Computed values

- CsKCd₂P₂ (space group P-3m1): TM formation energy -0.30 eV per atom